Computed values

* orthorhombic Hg2SiO4 (space group Pnma, orthorhombic): DFT (r2SCAN) G-modulus 14 GPa, elastic modulus 40 GPa
* tetragonal Ta4GaB (space group P4/nbm, tetragonal): DFT (r2SCAN) G-modulus 155 GPa, elastic modulus 380 GPa
* triclinic SrMg8Zn3Te12 (space group P1, triclinic): r²SCAN+rVV10 formation energy -0.9 eV atom⁻¹
* triclinic Zn7Au(O2)8 (space group P-1, triclinic): DFT (r2SCAN) volume 10 Å3/atom
* orthorhombic CaNb3O6 (space group Immm, orthorhombic): hybrid DFT (HSE06) volume 12 Å3/atom
* cubic Pd32B (space group Pm-3m, cubic), no spin: DFT (r2SCAN) volume 15 Å3/atom
* hexagonal C6O3N6 (0001) surface (space group P63/m, hexagonal): r²SCAN+rVV10 surface energy per unit area 0.1 J/m2
* rhombohedral Sc4HfN4 (10-17) surface (space group R-3m, rhombohedral): DFT (LDA) electron work function 3.0 eV
* trigonal BiAlTeO6 (10-10) surface (space group P-31c, trigonal): r²SCAN+rVV10 surface energy per unit area 1.2 J/m2
* monoclinic Sr5Ga6O14 (space group P21/c, monoclinic), Bi_{Sr}: r²SCAN, against HSE06's band edges defect donor level below the conduction band edge 0.84 eV, acceptor charge transition level referenced to the VBM 4.02 eV, energy separation between the deepest defect level and the nearest band edge 0.84 eV
* Sc2SnC MAX phase (10-10) surface: RPBE DFT-RPBE adsorption energy E_ad of molecularly adsorbed N2 -0.23 eV
* monoclinic Ti5TaC5 (space group C2/m, monoclinic), element: H: the filling of voids (a learned potential's choice of filling) incorporated H content x (atoms/f.u.) 1
* YRh3B2 (space group P6/mmm): DFT (r2SCAN) G-modulus 114 GPa, elastic modulus 293 GPa
* cubic Zr3GeO8 (space group P-43m, cubic): DFT (r2SCAN) G-modulus 99 GPa, elastic modulus 262 GPa
* Ge4SeS3 (space group P-1), F on S's site: the study of a defect in HSE06 (with r²SCAN+rVV10's lattice and size correction) acceptor transition level of the defect above the valence band maximum (HSE06) 1.01 eV, HSE06 trap depth of the deepest defect level, relative to the nearest band edge 0.63 eV, E_C − E_D for F (HSE06) 0.63 eV
* rhombohedral CaSiF6 (space group R-3, rhombohedral): r²SCAN+rVV10 density ρ 3.03 g cm⁻³, ΔE vs. competing phases -71 meV per atom, cohesive energy per atom 5.35 eV atom⁻¹; vs lab value: CaSiF6 (tetragonal): density = 2.662 g/cm³